{"formula": "gaseous CdMe", "case": "name: methylcadmium", "xc": "ωB97X-D3(BJ)", "Cd–C separation [Å]": 2.223}
{"formula": "gaseous CdMe2⁺", "case": "doublet, cation of: dimethylcadmium", "xc": "ωB97X-D3(BJ)", "center-to-ligand Cd-C separation [Å]": 2.233, "θ(C–Cd–C) [deg]": 180}